First-principles data

compound & symmetry & theory & computed band gap [eV] \\
\hline
Mg$_{2}$Te$_{3}$ & C2/c & HSE06 & 1.86 \\